- PaAsS$_{4}$ (C2, monoclinic): r2SCAN + SOC valence spin splitting 1 meV, conduction spin splitting 11 meV
- Au4Ge2Bi3 (P-1): r²SCAN plasma frequency 5.44 eV, rms Fermi velocity 8.21 ×10⁵ m/s, resistivity times mean free path 14.5 ×10⁻¹⁶ Ω m², lowest plasma frequency 4.88 eV, highest plasma frequency 5.80 eV, resistivity times mean free path along best axis 13.4 ×10⁻¹⁶ Ω m²
- Zn-In-Ga compound Zn$_{2}$InGa$_{2}$ (P4/mbm, tetragonal): r²SCAN plasma frequency 9.97 eV, rms Fermi velocity 13.6 ×10⁵ m/s, resistivity times mean free path 6.97 ×10⁻¹⁶ Ω m², lowest plasma frequency 9.53 eV, highest plasma frequency 10.81 eV, resistivity times mean free path along best axis 6.14 ×10⁻¹⁶ Ω m²
- YAsOSe2 (P4/nmm): r2SCAN+rVV10 mean Bader basin volume (Y) 13.3 Å³, mean Bader basin volume (As) 18.8 Å³, mean Bader basin volume (O) 12.2 Å³, mean Bader basin volume (Se) 28.8 Å³
- W-Pd-Ag compound WPd$_{5}$Ag$_{2}$ (I4/mmm, tetragonal): r²SCAN colour CIELAB (L*) 85, colour CIELAB (a*) -2, colour CIELAB (b*) 1, colour CIELAB (C*) 2
- Np2Cl8F (P-1): r2SCAN+rVV10 electrons per atom (filled shells, F 2p) 5.4, band centre from the valence band top (filled shells, F 2p) -5.10 eV
- Sr$_{2}$FeSbO$_{6}$ (P-1, triclinic): r2SCAN+U field gradient Vzz (Sr) -2.44 ×10²¹ V/m², field gradient's asymmetry (Sr) 0.46, quadrupole coupling size (Sr) 18.0 MHz, highest NQR line (Sr) 2.95 MHz, field gradient Vzz (Fe) 0.37 ×10²¹ V/m², field gradient's asymmetry (Fe) 0.29
- neodymium scandium silicide (NdScSi) (I4/mmm, tetragonal): r²SCAN states at the Fermi level per eV per atom of its element (Nd 5d) 0.50, states at the Fermi level per eV per atom of its element (Sc 3d) 0.80, states at the Fermi level per eV per atom of its element (Si 3p) 0.10
- tantalum disilicide (I4/mmm, tetragonal): r²SCAN mean interband ε2 from 800 to 2500 nm 14
- Sc$_{2}$TiNiIr$_{2}$Al$_{3}$ (Amm2, orthorhombic): r²SCAN interband ε2 (0.5 eV) 66, interband ε2 (0.75 eV) 51, interband ε2 (1 eV) 33, interband ε2 (1.25 eV) 29, interband ε2 (1.5 eV) 30, interband ε2 (2 eV) 20
- Fe-Pd-Bi compound FePd$_{6}$Bi (P4/mmm, tetragonal): r²SCAN states at Fermi level with spin-orbit coupling 0.43 per eV per atom
- Hf-Co-Ga compound HfCo$_{2}$Ga$_{3}$ (P6/mmm, hexagonal): r²SCAN mean Bader basin volume (Hf) 15.5 Å³, mean Bader basin volume (Co) 13.5 Å³, mean Bader basin volume (Ga) 14.0 Å³
- Ca2Pd3Ga4Al (P-4m2): r²SCAN quadrupole coupling size (Al) 2.30 MHz, highest NQR line (Al) 0.690 MHz
- KPtS$_{2}$O$_{9}$ (P-1, triclinic): r²SCAN field gradient Vzz (K) 0.68 ×10²¹ V/m², field gradient's asymmetry (K) 0.90, quadrupole coupling size (K) 0.992 MHz, highest NQR line (K) 0.559 MHz
- strontium cobalt antimonide (SrCo$_{2}$Sb$_{2}$) (I4/mmm, tetragonal): r²SCAN colour CIELAB (L*) 71, colour CIELAB (a*) -1, colour CIELAB (b*) 11, colour CIELAB (C*) 11
- Co$_{3}$GeN (Cmcm, orthorhombic): r²SCAN bulk modulus 196 GPa
- Sc$_{4}$PSe$_{3}$ (Cmmm, orthorhombic): r²SCAN formation energy -1.85 eV per atom
- Tl2CrO4 (C2/m): r²SCAN distance to the next valence band 0.06 eV
- Re-Co-Pd compound Re$_{6}$CoPd (P-6m2, hexagonal): r²SCAN interband ε2 (3 eV) 38, interband ε2 (5 eV) 15
- Cr-Ni-Ir compound CrNi$_{5}$Ir$_{6}$ (C2/m, monoclinic): r²SCAN calculated band gap 0.00 eV
- Ba$_{5}$TaN$_{4}$F$_{2}$ (Amm2, orthorhombic): r²SCAN shear modulus 22.7 GPa, Young's modulus 60.4 GPa, Poisson ratio 0.33, density 6.10 g/cm³, hydrostatic bulk modulus 59.6 GPa, universal anisotropy index 0.49
- Ba3Au2Ge2 (Immm): r²SCAN field gradient Vzz (Ge) 4.80 ×10²¹ V/m², field gradient's asymmetry (Ge) 0.55, quadrupole coupling size (Ge) 22.7 MHz, highest NQR line (Ge) 3.70 MHz
- manganese chromium vanadium telluride (Mn$_{2}$CrVTe$_{6}$) (R3, rhombohedral): r2SCAN+rVV10 resistivity times mean free path along worst axis 97.4 ×10⁻¹⁶ Ω m², spin polarisation of current 39 %
- HfTiMoZn (P4mm): r²SCAN interband ε2 (3 eV) 24, interband ε2 (5 eV) 10